First-principles data

| Compound | Space group | Case | Functional | Remark | Result | experiment |
|---|---|---|---|---|---|---|
| ordered Cd₀.₇₅Hg₀.₂₅Te | Pm | - | B3LYP | - | calculated minimum direct band gap 1.221 eV | Cd0.75Hg0.25Te (alloy, F-43m): optical gap = 1.15 eV (film, electrodeposited as x = 0.72, annealed at 300 C with Hg loss, optical absorption) |
| LaAlO₃ | Imma | - | PBEsol | doubtful | Voigt–Reuss–Hill shear modulus 81.59 GPa; E_VRH 214.9 GPa | - |
| W3MoS8 | Imm2 | +0.8% biaxial strain in the (010) plane | PBE+D3(BJ) | - | cell parameter a 3.178 Å; b-axis lattice constant 24.16 Å; c-axis lattice parameter 5.505 Å; mass density 7.103 g/cm³; mean NN distance 2.409 Å; d_min(S–first shell) 2.404 Å | - |
| zinc-blende MgSe | F-43m | - | MACE-MPA-0 (machine-learned potential) | - | cell volume per atom 27.1 Å3/atom | - |
| MgPb3O4 | I4mm | +0.75% biaxial strain in the (001) plane | LDA | - | ΔE vs. the undeformed cell 0.931 meV per atom; average in-plane normal stress (+ tensile, − compressive) 1.105 GPa | - |
| Ni2Co21B6 | Fm-3m | - | PBE | - | cell volume per atom 9.7 Å3/atom | - |
| VPd3 | Fmmm | - | LDA | - | mean density of states in a window of roughly ±0.4 eV centred on E_F 0.934 states/eV per atom; max. atomic spin moment m_s 0.709 Bohr magnetons | - |
| ordered SnS₀.₅Se₁.₅ | P3̄m1 | P3̄m1 atomic arrangement with 12% mixed pairs | LDA | - | configurational energy (P3m1 ordering taken as zero) -0.011 meV per atom | - |